Calculated properties

the product complex of the gas-phase ligand exchange V(N(CH3)2)4 + SiH2Cl2 → V(N(CH3)2)3Cl + SiH2ClN(CH3)2, doublet / ωB97M-V//ωB97X-D3(BJ) (remark: not checked against measurements) / enthalpy relative to the separated reactants at 298 K: -82.1 kJ/mol
reactant complex of the gas-phase protolysis Hf(N(CH3)2)4 + CH3CH(CH3)OH → Hf(CH3CH(CH3)O)(N(CH3)2)3 + HN(CH3)2, multiplicity = 1 / PW6B95-D3(BJ)//ωB97X-D3(BJ) (remark: not checked against measurements) / enthalpy relative to the separated reactants at 298 K: -50.0 kJ/mol
intermediate formed when WO₂Cl₂ undergoes gas-phase ligand exchange with AlH(CH₃)₂ to yield WH(O)₂Cl and Al(CH₃)₂Cl, S = 0, new bonds formed and old bonds not yet broken / PW6B95-D3(BJ)//ωB97X-D3(BJ) (remark: not checked against measurements) / enthalpy relative to the separated reactants at 298 K: -109.1 kJ/mol
prereaction complex for the ligand exchange NiCl₂(g) + Al(C₂H₅)₃(g) → Ni(C₂H₅)Cl(g) + Al(C₂H₅)₂Cl(g), triplet multiplicity / PW6B95-D3(BJ)//ωB97X-D3(BJ) (remark: not checked against measurements) / enthalpy relative to the separated reactants at 298 K: -46.5 kJ/mol
product complex (PC) for the ligand exchange Al(CH₃)₂Cl(g) + SiH₂I₂(g) → Al(CH₃)ClI(g) + SiH₂ICH₃(g), multiplicity = 1 / PBE0-D3(BJ)//ωB97X-D3(BJ) (remark: not checked against measurements) / enthalpy relative to the separated reactants at 298 K: -123.0 kJ/mol
prereaction complex for the ligand exchange NbI₅(g) + Al(C₂H₅)₃(g) → Nb(C₂H₅)I₄(g) + Al(C₂H₅)₂I(g), multiplicity = 1 / PW6B95-D3(BJ)//ωB97X-D3(BJ) (remark: not checked against measurements) / enthalpy relative to the separated reactants at 298 K: -55.0 kJ/mol
the reactant complex of the gas-phase addition MoO2(acac)2 + BCl3 → MoO(BCl2O)(acac)2Cl, singlet; acac: acetylacetonate / r2SCAN-D4//ωB97X-D3(BJ) (ωB97X-V for some structures) (remark: not checked against measurements) / enthalpy relative to the separated reactants at 298 K: -88.6 kJ/mol
the reactant complex of the gas-phase abstraction Ru(EtCp)(dmpd) + F → Ru(CH3C(CH2)CHC(CH2)CH2)(EtCp) + HF, doublet; dmpd: 2,4-dimethylpentadienyl / r2SCAN-D4//ωB97X-D3(BJ) (remark: not checked against measurements) / enthalpy relative to the separated reactants at 298 K: -254.5 kJ/mol
intermediate of the gas-phase ligand exchange Ru(CH2CHCH2)2(cod) + Al(CH3)3 → Ru(CH2CHCH2)(CH3)(cod) + Al(CH2CHCH2)(CH3)2, singlet, with both the old and the new bonds; cod: 1,5-cyclooctadiene / ωB97M-V//ωB97X-D3(BJ) (remark: not checked against measurements) / enthalpy relative to the separated reactants at 298 K: 40.7 kJ/mol
intermediate of the gas-phase ligand exchange Ir(acac)(cod) + BCl3 → Ir(cod)Cl + BCl2OC(CH3)(CHC(CH3)(O)), singlet, with both the old and the new bonds; acac: acetylacetonate, cod: 1,5-cyclooctadiene / ωB97M-V//ωB97X-D3(BJ) (remark: not checked against measurements) / enthalpy relative to the separated reactants at 298 K: -52.4 kJ/mol
product complex (PC) for the ligand exchange Rh(CH₃)₃F₃(g) + Al(CH₃)₃(g) → Rh(CH₃)₄F₂(g) + Al(CH₃)₂F(g), calculated as a doublet / PBE0-D3(BJ)//ωB97X-D3(BJ) (remark: not checked against measurements; a species has a lower, rearranged form) / enthalpy relative to the separated reactants at 298 K: -325.3 kJ/mol
initial complex formed between NiClF and HF in the gas phase before protolytic cleavage to NiF₂ and HCl, triplet multiplicity / r2SCAN-D4//ωB97X-D3(BJ) (remark: not checked against measurements) / enthalpy relative to the separated reactants at 298 K: -56.4 kJ/mol
reactant complex for gas-phase abstraction from Ta(CH₃O)₅ by CH₃ to give Ta(CH₃O)₄(HCHO) and CH₄, calculated as a doublet / PBE0-D3(BJ)//ωB97X-D3(BJ) (remark: not checked against measurements) / enthalpy relative to the separated reactants at 298 K: -7.0 kJ/mol
the reactant complex of the gas-phase ligand exchange CuI + BCl3 → CuCl + BCl2I, singlet / PBE0-D3(BJ)//ωB97X-D3(BJ) (remark: not checked against measurements) / enthalpy relative to the separated reactants at 298 K: -67.2 kJ/mol
product complex of the gas-phase abstraction Ru(C2H5)Cp(CO)2 + F → Ru(CH3CH)Cp(CO)2 + HF, calculated as a doublet / r2SCAN-D4//ωB97X-D3(BJ) (remark: not checked against measurements) / enthalpy relative to the separated reactants at 298 K: -216.4 kJ/mol
exit-channel complex of the gas-phase RuOF₄ + GeH₃ → RuOF₃ + GeH₃F abstraction, calculated as a doublet / PW6B95-D3(BJ)//ωB97X-D3(BJ) (remark: not checked against measurements) / enthalpy relative to the separated reactants at 298 K: -322.0 kJ/mol
an intermediate of the gas-phase protolysis PtF6 + CH3SH → Pt(CH3S)F5 + HF, triplet, whose only reacting bonds are the old Pt-F and the new H-F / PW6B95-D3(BJ)//ωB97X-D3(BJ) (remark: not checked against measurements; strong spin-orbit coupling is left out) / enthalpy relative to the separated reactants at 298 K: -261.4 kJ/mol
product complex (PC) for the ligand exchange Nb(CH₃O)₅(g) + AlCl₃(g) → Nb(CH₃O)₄Cl(g) + Al(CH₃O)Cl₂(g), multiplicity = 1 / ωB97M-V//ωB97X-D3(BJ) (remark: not checked against measurements) / enthalpy relative to the separated reactants at 298 K: -251.9 kJ/mol
intermediate of the gas-phase ligand exchange Ru(CH2CHCH2)2(cod) + AlCl3 → Ru(CH2CHCH2)(cod)Cl + Al(CH2CHCH2)Cl2, singlet, with both the old and the new bonds; cod: 1,5-cyclooctadiene / r2SCAN-D4//ωB97X-D3(BJ) (remark: not checked against measurements) / enthalpy relative to the separated reactants at 298 K: -47.1 kJ/mol
product complex of the gas-phase silylation ScCp2Cl + SiH4 → Sc(SiH3)CpCl + CpH, multiplicity = 1 / r2SCAN-D4//ωB97X-D3(BJ) (remark: not checked against measurements) / enthalpy relative to the separated reactants at 298 K: 117.3 kJ/mol
prereaction complex for the ligand exchange WH(O)F₃(g) + BH₃(g) → WH₂(O)F₂(g) + BH₂F(g), multiplicity = 1 / ωB97M-V//ωB97X-D3(BJ) (remark: not checked against measurements) / enthalpy relative to the separated reactants at 298 K: -88.9 kJ/mol
exit-channel complex of the protolysis TaF₅(g) + HBr(g) → TaBrF₄(g) + HF(g), multiplicity = 1 / r2SCAN-D4//ωB97X-D3(BJ) (remark: not checked against measurements) / enthalpy relative to the separated reactants at 298 K: -0.6 kJ/mol
initial complex formed between W(CH₃O)Cl₄ and CH₃OH in the gas phase before protolytic cleavage to W(CH₃O)₂Cl₃ and HCl, calculated as a doublet / ωB97M-V//ωB97X-D3(BJ) (remark: not checked against measurements; strong spin-orbit coupling is left out) / enthalpy relative to the separated reactants at 298 K: -93.6 kJ/mol
pre-reactive complex in the gas-phase reaction of Al(CH₃)₂Cl with (CH₃)₂NNH₂ forming Al(CH₃N(CH₃)NH)(CH₃)Cl and CH₄, multiplicity = 1 / r2SCAN-D4//ωB97X-D3(BJ) (remark: not checked against measurements) / enthalpy relative to the separated reactants at 298 K: -133.6 kJ/mol